First-principles data

Within rev-vdW-DF2//r2SCAN+rVV10, Pd(acac)2 adsorbed on hydroxylated α-Al2O3(0001), with 15.3 bridging OH per nm² (coverage 0.73 per nm², intact) (remark: not checked against measurements) is found to have an adsorption energy (negative if bound) of -1.41 eV.
CF2 adsorbed on amorphous InGaZnO4 with 6.9 OH per nm² (coverage 0.86 per nm², intact) was studied in ωB97M-V//r2SCAN+rVV10 (remark: not checked against measurements; one small patch, and a learned potential made the glass; the surface is metastable, as it has a lower form; a bond of the surface opens), where its adsorption energy (negative if bound) equals -2.38 eV.
HfBr4 adsorbed on the α-cristobalite SiO2 (101) surface (4.9 single silanols nm⁻²) (undissociated, 0.61 molecules/nm²) was studied in RPBE-D3//r2SCAN+rVV10 (remark: the same calculation in r2SCAN+rVV10 missed its lab check), where its adsorption energy (negative if bound) equals -0.67 eV.
Within rev-vdW-DF2, the CH2CHCCH adsorbate on the mixed molybdenum/nitrogen termination of beta-Mo2N(001) (remark: this method missed its lab check; the program warned about an electronic state) is found to have an adsorption energy (negative if bound) of -3.65 eV and a formation energy (against CH4(g) and H2(g)) of 3.25 eV.
WF6 on amorphous HfO2 bearing 6.7 nm⁻² F (undissociated, 0.84 molecules/nm²) was studied in r2SCAN+rVV10 (remark: not checked against measurements; one small patch, and a learned potential made the glass; the surface is metastable, as it has a lower form; a bond of the surface opens), where its adsorption energy (negative if bound) equals -1.71 eV.
Within r2SCAN+rVV10//rev-vdW-DF2, Ru(acac)3 adsorbed on Ru(0001) precovered with 3.8 NH per nm² (1.59 nm² cell, acac: acetylacetonate) (remark: the same calculation in rev-vdW-DF2 missed its lab check on clean surfaces) is found to have an adsorption energy (negative if bound) of -2.74 eV and a change in adsorption energy from the clean surface (positive if weaker) of 1.06 eV.
SiF4 adsorbate on a hydroxylated TiO2(001) anatase surface with a terminal OH coverage of 4.7 per nm² (undissociated, 0.78 molecules/nm²) was studied in rev-vdW-DF2//r2SCAN+rVV10 (remark: not checked against measurements; distant slab atoms move, so it may depend on the cell's size; the real surface's reconstruction is left out), where its adsorption energy (negative if bound) equals -0.74 eV.
GeCl4/monolayer MoS2, freestanding (undissociated, 0.72 molecules/nm²) was studied in HSE06-D3//r2SCAN+rVV10 (remark: not checked against measurements), where its adsorption energy (negative if bound) equals -0.64 eV.
BuSH adsorbed on bare Cu2O(111) (undissociated, 0.81 molecules/nm²) was studied in RPBE-D3//r2SCAN+rVV10 (remark: not checked against measurements), where its adsorption energy (negative if bound) equals -1.96 eV.
cyclic CH(CH2CH3)CH2CH2CH2CH2 adsorbed on the Mo(110) surface was studied in r2SCAN+rVV10//rev-vdW-DF2 (remark: the same calculation in rev-vdW-DF2 missed its lab check), where its adsorption energy (negative if bound) equals -0.90 eV and its formation energy (against CH4(g) and H2(g)) equals 4.37 eV.
CF3 on unpassivated, bare Cu(111) (undissociated, 1.14 molecules/nm²) was studied in vdW-DF2 (remark: the same calculation in r2SCAN+rVV10 missed its lab check), where its adsorption energy (negative if bound) equals -1.49 eV.
iPrOH adsorbed on bare TiN(111), ending in Ti (coverage 1.08 per nm², intact) was studied in vdW-DF2 (remark: the same calculation in r2SCAN+rVV10 missed its lab check; at best metastable, as a reacted form is lower in r2SCAN+rVV10), where its adsorption energy (negative if bound) equals -1.01 eV.
Within optB88-vdW//rev-vdW-DF2, CO adsorbed on Ir(111) precovered with 3.9 CH per nm² (1.03 nm² cell) (remark: the same calculation in rev-vdW-DF2 missed its lab check on clean surfaces) is found to have an adsorption energy (negative if bound) of -1.96 eV and a change in adsorption energy from the clean surface (positive if weaker) of 0.17 eV.
SiCl2I2 on the Mo/Si-terminated (110) surface of tetragonal MoSi2 was studied in rev-vdW-DF2 (remark: this method missed its lab check), where its adsorption energy (negative if bound) equals -2.78 eV and its formation energy (against HCl(g), SiH4(g), HI(g) and H2(g)) equals -5.64 eV.
Within rev-vdW-DF2//r2SCAN+rVV10, acetic acid adsorbed on amorphous Si3N4 with 4.3 NH2 and 4.3 NH per nm² (undissociated, 0.86 molecules/nm²) (remark: not checked against measurements; one small patch, and a learned potential made the glass; the surface is metastable, as it has a lower form) is found to have an adsorption energy (negative if bound) of -0.94 eV.
Al(CH3CH(CH2)CH3)F2 on the Al-terminated γ-TiAl(110) surface was studied in RPBE//rev-vdW-DF2 (remark: the same calculation in rev-vdW-DF2 missed its lab check), where its adsorption energy (negative if bound) equals -1.16 eV and its formation energy (against Al(s), CH4(g), HF(g) and H2(g)) equals -0.55 eV.
O2/H/Si0.5Ge0.5(100)-(2×1) with 1 ML H, i.e. one H per surface dimer atom (undissociated, 0.82 molecules/nm²) was studied in HSE06-D3//r2SCAN+rVV10 (remark: not checked against measurements; one random arrangement of the alloy; at best metastable, as a reacted form is lower in r2SCAN+rVV10; a bond of the surface opens), where its adsorption energy (negative if bound) equals 0.04 eV.
Within ωB97M-V//r2SCAN+rVV10, acetylacetone (enol) adsorbed on bare bixbyite In2O3(111) (coverage 0.56 per nm², intact) (remark: at best metastable, as a reacted form is lower in r2SCAN+rVV10) is found to have an adsorption energy (negative if bound) of -2.07 eV.
Within CCSD(T)-corrected RPA+rSE//r2SCAN+rVV10, SiCl4 adsorbed on Si(111), with one H on each top Si atom (coverage 0.87 per nm², intact) (remark: not checked against measurements) is found to have an adsorption energy (negative if bound) of -0.28 eV.
EtCpH adsorbed on Co/Si-terminated CoSi2(110) (EtCpH: 1-ethylcyclopentadiene) was studied in optB88-vdW//rev-vdW-DF2 (remark: the same calculation in rev-vdW-DF2 missed its lab check), where its adsorption energy (negative if bound) equals -1.61 eV and its formation energy (against CH4(g) and H2(g)) equals 5.47 eV.
SiHCl3 adsorbed on fluorinated wurtzite ZnO(10-10), with 11.9 F per nm² (coverage 0.75 per nm², intact) was studied in r2SCAN+rVV10 (remark: not checked against measurements; the surface is metastable, as it has a lower form; at best metastable, as a reacted form is lower in r2SCAN+rVV10), where its adsorption energy (negative if bound) equals -0.55 eV.
Co(CO)3(NO) adsorbed on the mixed cobalt/silicon-terminated (100) face of CoSi already covered with 6.8 chlorine atoms per square nanometer (lateral cell area: 1.17 nm²) was studied in optB88-vdW//rev-vdW-DF2 (remark: the same calculation in rev-vdW-DF2 missed its lab check on clean surfaces; the surface itself rearranges; a bond is so stretched that an adsorbate may be little more than its pieces; the layer rearranges into a higher form than its reference, and a lower one may exist), where its adsorption energy (negative if bound) equals -1.45 eV.
NH3/Al3Sc(111) with mixed Al/Sc termination was studied in rev-vdW-DF2 (remark: this method missed its lab check), where its adsorption energy (negative if bound) equals -1.03 eV.
Within optB88-vdW//rev-vdW-DF2, atomic F adsorbed on Ru/Si-terminated CsCl-type RuSi(110) (remark: the same calculation in rev-vdW-DF2 missed its lab check) is found to have an adsorption energy (negative if bound) of -4.80 eV and a formation energy (against HF(g) and H2(g)) of -1.01 eV.